formula	space group	system	method	remark	result
ThC	-	slab cut parallel to the (001) plane, about 8 Å thick, with Y for the outermost Th	r²SCAN	-	work function 2.6 eV
monoclinic Mg4CuIn	C2/c	-	WC	doubtful: it includes the strain energy of another functional's geometry	ΔH_f -0.1 eV per atom
tetragonal BaRhPdSb2	P4/nmm	-	HISS	-	calculated E_gap 0.0 eV
TeAsCl	P3m1	-	r²SCAN+D3(BJ)	-	calculated lowest direct bandgap 1.325 eV
orthorhombic Rb2GeClIBr2	Immm	-	optB88-vdW	-	average volume per atom 38 Å³/atom
monoclinic VMoAs4(010) slab	Cm	4.9 Å film	LDA	-	work function 4.7 eV
hexagonal BaSrAu4	P6/mmm	neutral Sr-on-Ba antisite (SrBa), 24-atom cell	r²SCAN	-	electronic DOS in a window of about ±0.4 eV centered on the Fermi energy 0.325 states/eV per atom
Sn4S5Te3	P3m1	neutral Sn vacancy (site 1 of 4), 36-atom cell, from the pure elements	r²SCAN+D3(BJ)	-	E_f 5.1 eV